{"formula": "BaTa2O6", "sg": "P-31m", "case": "biaxially strained by -3% in the (11-20) plane", "xc": "r2SCAN", "lattice parameter a [Å]": 5.267, "unit-cell edge length c [Å]": 5.511, "theoretical density [g/cm3]": 7.272, "⟨dNN⟩ [Å]": 2.052, "shortest Ta–neighbor distance in the first coordination shell [Å]": 1.974, "distance from Ta to its farthest first-shell neighbor [Å]": 2.000, "experimental value": "unstrained BaTa2O6 (hexagonal, P6/mmm): density 7.65 g/cm³ (experimental density)"}
{"formula": "Cr2MoFe", "sg": "R-3m", "xc": "PBEsol", "lattice parameter a [Å]": 4.109, "unit-cell edge length c [Å]": 9.975, "theoretical density [g/cm3]": 8.735, "⟨dNN⟩ [Å]": 2.488}
{"formula": "AlSCl", "sg": "C2/m", "xc": "r2SCAN+D3(BJ)", "lattice parameter a [Å]": 13.63, "b [Å]": 3.644, "unit-cell edge length c [Å]": 6.448, "theoretical density [g/cm3]": 2.220, "⟨dNN⟩ [Å]": 2.155, "cell angle beta (conventional cell) [°]": 118.0, "experimental value": "AlSCl (orthorhombic): density 1.87 g/cm³"}
{"formula": "SnSe", "sg": "P2_1/m", "case": "external pressure of 1.5 GPa", "xc": "PBEsol", "lattice parameter a [Å]": 5.786, "b [Å]": 4.076, "unit-cell edge length c [Å]": 9.473, "theoretical density [g/cm3]": 5.957, "⟨dNN⟩ [Å]": 2.779, "d_avg (Sn site to first-shell neighbours) [Å]": 2.893, "experimental value": "SnSe (orthorhombic distorted rock salt, Pnma) at ambient pressure: density 6.18 g/cm³ (300 K)"}
{"formula": "Hg3STe2", "sg": "C2", "xc": "r2SCAN", "lattice parameter a [Å]": 7.854, "b [Å]": 4.673, "unit-cell edge length c [Å]": 10.09, "theoretical density [g/cm3]": 7.976, "⟨dNN⟩ [Å]": 2.538, "cell angle beta (conventional cell) [°]": 92.18}
{"formula": "TiMo5", "sg": "P2/m", "xc": "r2SCAN", "lattice parameter a [Å]": 4.453, "b [Å]": 4.443, "unit-cell edge length c [Å]": 5.225, "theoretical density [g/cm3]": 9.366, "⟨dNN⟩ [Å]": 2.709, "Ti–neighbour distance averaged over the 8 closest atoms [Å]": 2.738}
{"formula": "In3Al3Sb2As4", "sg": "P3m1", "case": "biaxially strained by -3% in the (11-20) plane", "xc": "HSE06", "lattice parameter a [Å]": 4.212, "unit-cell edge length c [Å]": 20.34, "theoretical density [g/cm3]": 5.022, "⟨dNN⟩ [Å]": 2.525, "shortest Al–neighbor distance in the first coordination shell [Å]": 2.412, "distance from Al to its farthest first-shell neighbor [Å]": 2.625}
{"formula": "Se", "sg": "P3_121", "xc": "rev-vdW-DF2", "remark": "doubtful", "lattice parameter a [Å]": 4.113, "unit-cell edge length c [Å]": 5.165, "⟨dNN⟩ [Å]": 2.459, "shortest Se–neighbor distance in the first coordination shell [Å]": 2.459, "distance from Se to its farthest first-shell neighbor [Å]": 2.459, "experimental value": "a = 4.364, c = 4.959 Å (metallic, hexagonal A8, 298 K)"}
{"formula": "Cu3Sn", "sg": "Pm-3m", "xc": "PBEsol", "lattice parameter a [Å]": 3.814, "theoretical density [g/cm3]": 9.260, "⟨dNN⟩ [Å]": 2.697, "Cu–neighbour distance averaged over the 12 closest atoms [Å]": 2.697, "experimental value": "Cu3Sn (orthorhombic Cu3Ti type, Pmmn): density 8.9 g/cm³"}
{"formula": "Zr3S2Se4", "sg": "P-3m1", "case": "biaxially strained by -1% in the (0001) plane", "xc": "r2SCAN+D3(BJ)", "lattice parameter a [Å]": 3.711, "unit-cell edge length c [Å]": 18.27, "theoretical density [g/cm3]": 4.982, "⟨dNN⟩ [Å]": 2.639, "shortest S–neighbor distance in the first coordination shell [Å]": 2.572, "distance from S to its farthest first-shell neighbor [Å]": 2.572}
{"formula": "CuGeF6", "sg": "P-1", "case": "biaxially strained by -0.5% in the (001) plane", "xc": "HSE06", "lattice parameter a [Å]": 4.970, "b [Å]": 5.131, "unit-cell edge length c [Å]": 5.213, "theoretical density [g/cm3]": 4.164, "⟨dNN⟩ [Å]": 1.813, "shortest Cu–neighbor distance in the first coordination shell [Å]": 1.936}
{"formula": "SnGe4S2Te3", "sg": "Cm", "xc": "PBEsol", "lattice parameter a [Å]": 7.267, "b [Å]": 4.073, "unit-cell edge length c [Å]": 16.61, "theoretical density [g/cm3]": 5.837, "⟨dNN⟩ [Å]": 2.681, "cell angle beta (conventional cell) [°]": 97.84}
{"formula": "WB", "sg": "P2_1/m", "xc": "r2SCAN", "lattice parameter a [Å]": 3.159, "b [Å]": 3.096, "unit-cell edge length c [Å]": 4.516, "theoretical density [g/cm3]": 15.62, "⟨dNN⟩ [Å]": 2.092, "W–neighbour distance averaged over the 7 closest atoms [Å]": 2.354, "experimental value": "WB (tetragonal, I41/amd): density 15730 kg/m³"}
{"formula": "rock salt HfN", "case": "under uniaxial strain of +1.2% in the [111] direction", "xc": "r2SCAN", "lattice parameter a [Å]": 4.533, "theoretical density [g/cm3]": 13.73, "⟨dNN⟩ [Å]": 2.266, "shortest Hf–neighbor distance in the first coordination shell [Å]": 2.266, "distance from Hf to its farthest first-shell neighbor [Å]": 2.266, "mean transverse strain ε_trans [%]": -0.351, "experimental value": "unstrained HfN (Fm-3m): density 14 g/cm³; unstrained HfN (NaCl type, Fm-3m): a = 4.5 Å"}
{"formula": "ordered PtS1.5Te0.5", "sg": "P3m1", "case": "biaxially strained by +1.5% in the (0001) plane", "xc": "r2SCAN+D3(BJ)", "lattice parameter a [Å]": 3.724, "unit-cell edge length c [Å]": 9.949, "theoretical density [g/cm3]": 8.531, "⟨dNN⟩ [Å]": 2.471, "shortest Te–neighbor distance in the first coordination shell [Å]": 2.602, "distance from Te to its farthest first-shell neighbor [Å]": 2.602}
{"formula": "Bi2Sb2STe5", "sg": "R3m", "xc": "r2SCAN+rVV10", "lattice parameter a [Å]": 4.283, "unit-cell edge length c [Å]": 60.82, "theoretical density [g/cm3]": 6.866, "⟨dNN⟩ [Å]": 3.001}